At the DFT (PBEsol) level, Ti substituting for V (13-fold site) in V3Pd2 (space group I4/mmm) (1 in 15) shows a substitution energy E_sub of -0.43 eV.